1. HfZrTi$_{2}$Si$_{4}$Ge$_{4}$ (P2, no. 3): PBE (remark: doubtful: it includes the strain energy of another functional's geometry) mixing enthalpy with respect to P2 ZrTiSi$_{2}$Ge$_{2}$ and P2 HfTiSi$_{2}$Ge$_{2}$ -0.787 meV atom⁻¹